Calculated properties

## RhPbNaF₆ (space group P4₂nm, tetragonal)
r2SCAN meta-GGA results
mean atomic volume: 16 Å³ per atom